Computed values

Crystal  Space group  Functional  k<sub>film</sub>(193 nm)  Thin-film refractive index (n) at λ = 193 nm  Film thickness required to reach an optical density of 3 at 193 nm [nm]
Ba4Sn2Bi5  I4/mmm  r²SCAN+rVV10, with independent particles  1.72  0.88  66
tetragonal BaPd<sub>2</sub>As<sub>2</sub>  I4/mmm  r²SCAN+rVV10, with independent particles  1.69  1.81  63